{"formula": "Zr₂GeC MAX phase", "xc": "BEEF-vdW", "energy of formation [eV/atom]": -0.84}
{"formula": "Ga₆PAs₂Sb₃", "sg": "P1, No. 1", "xc": "LDA", "remark": "doubtful: it includes the strain energy of another functional's geometry", "energy of formation [eV/atom]": -0.21}
{"formula": "NiSb₂O₆ (nickel(II) antimonate)", "sg": "Cmmm, No. 65", "xc": "LDA", "remark": "doubtful: it includes the strain energy of another functional's geometry", "energy of formation [eV/atom]": -1.39}
{"formula": "Li₄WO₅", "sg": "I4, No. 79", "xc": "r²SCAN", "energy of formation [eV/atom]": -2.36}
{"formula": "MnCoAl", "sg": "I4mm, No. 107", "xc": "PET-OMat-S (machine-learned potential)", "remark": "doubtful: it relaxed to a cell whose proportions differ from the given one's by over 8%", "energy of formation [eV/atom]": -0.29}
{"formula": "Ir₂Pt₅Ge₃Si₅", "sg": "R3m, No. 160", "xc": "r²SCAN", "energy of formation [eV/atom]": -0.10}
{"formula": "C₄MnNSe₅", "sg": "C2/c, No. 15", "xc": "rVV10", "energy of formation [eV/atom]": 0.83}
{"formula": "TiHfTaSe₆", "sg": "P3m1, No. 156", "xc": "rVV10", "energy of formation [eV/atom]": -1.01}
{"formula": "MgVO3", "sg": "R-3", "case": "spins ferromagnetic", "xc": "r²SCAN", "energy of formation [eV/atom]": -2.77}
{"formula": "C4H9NSe3", "sg": "P212121", "xc": "rVV10", "energy of formation [eV/atom]": -0.01}
{"formula": "Au₅AgP", "sg": "P4/mmm, No. 123", "xc": "PBEsol", "energy of formation [eV/atom]": 0.06}
{"formula": "MnFe₂PtCo₂", "sg": "P4mm, No. 99", "xc": "MACE-MPA-0 (machine-learned potential)", "energy of formation [eV/atom]": -0.10}
{"formula": "MnNiGa", "sg": "P6₃/mmc, No. 194", "xc": "PBEsol", "energy of formation [eV/atom]": -0.26}
{"formula": "HfV₂C₂", "sg": "C2, No. 5", "xc": "RPA@r2SCAN", "energy of formation [eV/atom]": -0.55}
{"formula": "Ca₄Mn₃Zn", "sg": "Pmm2, No. 25", "xc": "r²SCAN", "energy of formation [eV/atom]": 0.11}
{"formula": "Na2HgSiS3Se", "sg": "Cm", "xc": "HSE06", "remark": "doubtful: it includes the strain energy of another functional's geometry", "energy of formation [eV/atom]": -0.82}
{"formula": "CsIBr₆", "sg": "R3̄, No. 148", "xc": "LDA", "energy of formation [eV/atom]": -0.86}
{"formula": "Sr₂SH₂", "sg": "I4/mmm, No. 139", "xc": "PBEsol", "energy of formation [eV/atom]": -1.16}
{"formula": "Na₃BrI₂", "sg": "Imm2, No. 44", "xc": "r²SCAN", "energy of formation [eV/atom]": -1.61}
{"formula": "Mn3Ge", "sg": "I4/mmm", "xc": "RPA@PBEsol", "remark": "doubtful: it includes the strain energy of another functional's geometry", "energy of formation [eV/atom]": -0.20}
{"formula": "LaPd₄Al", "sg": "Cmmm, No. 65", "xc": "r²SCAN", "energy of formation [eV/atom]": -0.90}
{"formula": "ordered Zn₀.₅Cd₀.₅Se₂", "sg": "P2₁/c, No. 14", "xc": "SevenNet-l3i5 (machine-learned potential)", "energy of formation [eV/atom]": -0.34}
{"formula": "double perovskite La₂FeCoO₆", "sg": "R3̄, No. 148", "xc": "PBEsol", "energy of formation [eV/atom]": -2.47}
{"formula": "Sr₂SnH₈", "sg": "C2/m, No. 12", "xc": "LDA", "remark": "doubtful: it includes the strain energy of another functional's geometry", "energy of formation [eV/atom]": -0.24}
{"formula": "La₂Ru₃CoZn₄", "sg": "P4̄m2, No. 115", "xc": "optB88-vdW", "remark": "doubtful: it includes the strain energy of another functional's geometry", "energy of formation [eV/atom]": -0.06}
{"formula": "SnMoSeTe₃", "sg": "P6̄m2, No. 187", "xc": "r2SCAN+rVV10", "energy of formation [eV/atom]": -0.14}
{"formula": "TiMo₃As₈", "sg": "Pm, No. 6", "xc": "PBEsol", "energy of formation [eV/atom]": -0.27}
{"formula": "Mg₂Sc₂MnS₆", "sg": "C2/m, No. 12", "xc": "MACE-MPA-0 (machine-learned potential)", "energy of formation [eV/atom]": -1.49}
{"formula": "Fe7Si2O12", "sg": "C2/c", "xc": "HSE06", "energy of formation [eV/atom]": -1.97}
{"formula": "NiGaO₃", "sg": "P6₃/mmc, No. 194", "xc": "SCAN", "remark": "doubtful: it includes the strain energy of another functional's geometry", "energy of formation [eV/atom]": -1.53}
{"formula": "Sc₂Au₂In₃", "sg": "C2/m, No. 12", "xc": "LDA", "remark": "doubtful: it includes the strain energy of another functional's geometry", "energy of formation [eV/atom]": -0.52}
{"formula": "La₆In₂N", "sg": "Fm3̄m, No. 225", "xc": "r²SCAN", "energy of formation [eV/atom]": -0.71}